Computed values

| crystal | symmetry | system | functional | remark | result |
|---|---|---|---|---|---|
| cubic VMo | Pm-3m | - | derived from r2SCAN, and from the RPA on the lowest face (on RPBE's orbitals, with r2SCAN's relaxation) | - | Gb/γs with b the interatomic spacing and γs from the RPA 5.2 |
| Li2Sr2Sn2Te5 | P-3m1 | interstitial H | r2SCAN+rVV10, against HSE06's band edges | - | donor depth below Ec 0.76 eV; acceptor transition level relative to the valence band maximum 0.47 eV; deepest defect level measured from the nearest band edge 0.47 eV; ΔE_form(H_i, q = +1) at the VBM 1.19 eV |
| monoclinic LaYCu6Ga4Rh4O24 | P2/m | - | r2SCAN meta-GGA | - | incompressibility 228 GPa |
| (01-18) rhombohedral Y2Mg2NiCuBi4 surface | R3m | - | the study of adsorption in HSE06 (starting from r2SCAN's structures) | on one of two sides that nearly tie | DFT-HSE06 adsorption energy of atomic hydrogen -0.12 eV |
| hexagonal Mg2IrCu3 | P6_3/mmc | - | r2SCAN meta-GGA | - | magnetic moment 0.00 μB per atom |
| triclinic Rb3Ba5TiNb2VO15(O2) | P1 | - | r2SCAN meta-GGA | - | ΔEf -2.86 eV atom⁻¹ |
| Zn4GeTe5 | Imm2 | - | a fit to the RPA's screening (on r2SCAN's bands) | - | range-separation parameter μ 1.15 Å⁻¹ |
| monoclinic Tl2Ti4O9 | C2/m | - | r2SCAN+rVV10 | - | calculated electronic band gap 3.00 eV |